DFT results

* *CH₃C(CH)CHC(CH₂)CH₃ → *CH₃C(CH)CHC(CH)CH₃ + *H over Ru(101̄5): RPBE//rev-vdW-DF2 reaction barrier measured from the adsorbed reactant 0.32 eV
* SiFCH₃(ads) → CH₃(ads) + SiF(ads) on Mo(110): r2SCAN+rVV10//rev-vdW-DF2 (remark: the same calculation in rev-vdW-DF2 missed its lab check) reaction barrier measured from the adsorbed reactant 0.28 eV
* CH₂NH₂(ads) → CH₂(ads) + NH₂(ads) on Rh(111): RPBE//rev-vdW-DF2 reaction barrier measured from the adsorbed reactant 1.61 eV